DFT results

1. Mo (molybdenum), +0.8% biaxial strain parallel to (111): DFT-HSE06 calculated band gap 0.0 eV [experiment: unstrained Mo (Im-3m): band gap 0 eV (a metal, no gap)]
2. Ga2AlNP2 in Imm2, -3% biaxial strain in the (001) plane, other dimensions held: SCAN calculated band gap 0.5 eV